r²SCAN+rVV10 gives a C atom (bonded to 2 O and C) of intact adsorbed acetic acid on hydroxylated monoclinic ZrO2(-111) surface (4.5 bridging OH/nm²) (adsorbed at a surface density of 0.75 × 10¹⁴ per cm²) (remark: at best metastable, as a reacted form is lower; a bond of the surface opens) a minimum bond distance r_min(C–O) of 1.24 Å, a maximum bond distance r_max(C–O) of 1.28 Å, a d(C–C) of 1.50 Å and a height z (z = 0 at the top heavy atom of the adsorbate-free surface) of 1.6 Å. r²SCAN+rVV10 predicts that a C atom (in C2F3O2; bonded to 2 O and C) of the adsorbed product of the step OH* + CF3COOH → O2CCF3* + H2O on a-SiO2 (4.1 OH/nm²) (adsorbed at a surface density of 0.69 × 10¹⁴ per cm²) (remark: one small patch, and a learned potential made the glass; the surface is metastable, as it has a lower form; the product may have lower forms) has a minimum bond distance r_min(C–O) of 1.20 Å, a maximum bond distance r_max(C–O) of 1.32 Å, a d(C–C) of 1.55 Å and a height z (z = 0 at the top heavy atom of the adsorbate-free surface) of -0.1 Å.